Calculated properties

Within r²SCAN, the (1-11) face of CuGaGeSiAs2P2 [P1] (remark: may be polar) is found to have an E_surf of 1.00 J/m^2.

Within r²SCAN, Li4Bi3 [I4/mmm] is found to have a hyperbolic window width ΔE of 1.27 eV, a chroma of 16, a CIELAB L* of 83, an a* (+ red, − green) of -1, a CIELAB b* of 16 and a minimum plasma frequency over polarization directions of 1.52 eV.

Within r²SCAN, CsTaAs2 [I-42d] is found to have a calculated minimum direct band gap of 0.46 eV.

Within r²SCAN+rVV10, Ca2TiNbO6 [P21/c] is found to have a shear modulus of 100 GPa and an elastic modulus of 254 GPa.

LiFeAs [P4/nmm] was studied in r²SCAN, where its largest atom-resolved magnetic moment equals 2.82 μ_B, its μ0M equals 0.00 T, its unsigned degree of spin polarisation at EF equals 0.00 % and its energy advantage of parallel spin alignment over the best alternative arrangement equals -121 meV per magnetic atom.

Within HSE, boron subarsenide (B6As) is found to have a lattice contribution to the thermal conductivity at room temperature, maximum over all directions (Boltzmann transport, HSE06) of 163.52 W/m·K.

Within r²SCAN+rVV10, GeAs4 [R-3m] is found to have a net magnetic moment μ of 0.00 μ_B/atom.

Within HSE06, on the structure from r²SCAN+rVV10, Bi4Ti3O12 [Aea2] is found to have an ion-clamped dielectric constant from the HSE06 hybrid functional of 5.84.

Within r²SCAN+D4, ZrPo2Te3 [Cmcm] is found to have a density ρ of 6.82 g/cm³, a formation energy with respect to competing phases of 19 meV/atom and a density of states at the Fermi energy of 0.04 per eV per atom.

Within HSE, zircon (ZrSiO4) is found to have a calculated minimum direct band gap of 6.73 eV.

Within strained cells' stresses (r²SCAN), Ca3Sb2 [P-3m1] (temperature: 900, bands: hse06, carriers: holes, doping: 19) is found to have a longitudinal elastic constant supplied to AMSET of 53 GPa.

Within r²SCAN, Li3BaYMg2Sb4 [P3m1] is found to have a density ρ of 4.44 g/cm³, a formation energy with respect to competing phases of 40 meV/atom and a cohesive energy of the solid of 3.15 eV per atom.